Computed values

According to WC+U, KCrO2 (R-3m) (remark: not the ground state) has a net moment of 0.75 μB/atom.